low-density a-InGaZnO₄ (ρ = 4.75 g/cm³), O atom (bonded to 2 Ga and 1 Zn at 1.81 to 1.98 Å), defect-free, melt-quenched sample 3 by r2SCAN with semicore states (remark: such values missed their lab check; a learned potential made the glass) -> nuclear quadrupole coupling constant C_Q of ¹⁷O 5.59 MHz
a-HfO₂/a-InGa₃Zn₂O₈ stack, O atom (bonded to 2 Ga at 1.79 to 1.89 Å and 1 In at 2.09 Å; 2.0 Å into the amorphous InGa3Zn2O8 from the interface) in a stack by DFT-HSE06 (remark: one small model of the interface) -> oxygen partial atomic charge (IAO scheme, ground state) -0.80 e
second transition state in the aqueous oxidation of the Ge-Si bond of GeHF2-SiH3 (a cluster model of SiGe) by H2O2, 3 further explicit waters, etchant at 1 mol/L, multistep oxidation; at this point: Ge-Si breaks and H transfer by ωB97M-V/SMD//B3LYP-D4 -> Wiberg index of the scissile Ge–Si bond to the leaving group 0.49, charge of the central Ge in Knizia's intrinsic atomic orbital scheme 0.80 e, leaving Si atom charge (IAO) 0.79 e
aqueous cleavage of the Ga-O bond of Ga(OH)2(H2O)-OIn(OH)2(H2O) (a cluster model of an oxide of In, Ga, Zn or Sn, such as IGZO or ITO) by oxalic acid, microsolvated by 3 extra waters, 1 mol/L etchant, metal binds the entering ligand first by ωB97M-V/SMD//B3LYP-D4 (remark: this method missed its lab check; includes the metal's uptake of water; the metal may hold too few waters; forms with a further bridge, which can be much lower, were left out) -> electronic energy ΔE of the product complex referenced to the free reactants -105.8 kJ/mol
NiAl in Pm-3m, free-standing 1.82 nm thick (110) film, 9 atomic layers, with 8.6 F atoms/nm² adsorbed in an ordered layer on the top face, 300 K, current along [001] by PBEsol on rescaled r2SCAN geometries (remark: not checked against measurements) -> Sharvin conductance per unit width with E_F shifted by -0.2 eV 19.5 G₀/nm, Sharvin conductance per unit width with E_F shifted by -0.1 eV 20.8 G₀/nm, Sharvin conductance per unit width with E_F shifted by +0.1 eV 21.0 G₀/nm, Sharvin conductance per unit width with E_F shifted by +0.2 eV 20.2 G₀/nm
gaseous Si(CF3)Cl2, name: dichloro(trifluoromethyl)silicon by r2SCAN-D4//ωB97X-D3(BJ) (remark: this method's mean absolute error is over its lab check's limit) -> adiabatic electron affinity (AEA) 2.81 eV
gas-phase dissociative ionization e⁻ + Se(SiMe3)Cl → SeCl⁺ + SiMe3 + 2 e⁻ by PBE0-D3(BJ)//ωB97X-D3(BJ) (remark: not checked against measurements) -> thermochemical threshold E_th(0 K) 12.58 eV
sulfur–technetium neutral-atom pair in isolation, pair potential normalized to the Coulomb repulsion of the bare nuclei, lowest electronic state obtained by scalar-relativistic r2SCAN (remark: not checked against measurements) -> ratio of the interatomic potential to the unscreened nuclear Coulomb repulsion at 0.25 Å 0.189, ratio of the interatomic potential to the unscreened nuclear Coulomb repulsion at 0.3 Å 0.149, ratio of the interatomic potential to the unscreened nuclear Coulomb repulsion at 0.35 Å 0.121, ratio of the interatomic potential to the unscreened nuclear Coulomb repulsion at 0.4 Å 0.0982, ratio of the interatomic potential to the unscreened nuclear Coulomb repulsion at 0.45 Å 0.0786, ratio of the interatomic potential to the unscreened nuclear Coulomb repulsion at 0.5 Å 0.0639